{"formula": "AgAuN4Te2", "sg": "P-1, no. 2", "case": "+1.5% uniaxial strain along [010]", "xc": "r2SCAN+D3(BJ)", "remark": "doubtful: the cell isn't fully relaxed", "strain energy [meV atom⁻¹]": 0.153, "uniaxial stress (tension positive) [GPa]": 0.177}
{"formula": "Mo2AlRh", "sg": "I4/mmm", "xc": "MACE-MPA-0 (machine-learned potential)", "remark": "without LO-TO splitting", "highest-frequency Γ mode without LO–TO splitting [cm⁻¹]": 233}
{"formula": "indium zirconium nitride InZr2N3", "sg": "C2/m, no. 12", "xc": "DFT (PBEsol)", "volume per atom [Å^3/atom]": 12.1}
{"formula": "rutile-type MgH2", "case": "at 3 GPa", "xc": "DFT (PBEsol)", "calculated lowest direct band-gap energy E_dir [eV]": 4.550}
{"formula": "chalcopyrite CuBS2", "xc": "DFT (PBEsol)", "Voigt–Reuss–Hill shear modulus [GPa]": 67.34, "Hill-averaged Young's modulus [GPa]": 171.8, "elastic constant C11 [GPa]": 191.1, "elastic constant C12 [GPa]": 98.73, "elastic constant C13 [GPa]": 97.28, "elastic constant C33 [GPa]": 180.2}
{"formula": "Nb-Ti-Ru compound NbTi2Ru3", "sg": "P4/mmm, no. 123", "xc": "DFT (PBEsol)", "volume per atom [Å^3/atom]": 14.6}
{"formula": "yttrium copper telluride YCuTe2", "sg": "P3m1, no. 156", "xc": "PET-OMAD-S (machine-learned potential)", "volume per atom [Å^3/atom]": 27.2}
{"formula": "Ti2Ir3Al", "sg": "P4/mmm", "xc": "r2SCAN meta-GGA", "remark": "without LO-TO splitting", "highest-frequency Γ mode without LO–TO splitting [cm⁻¹]": 371}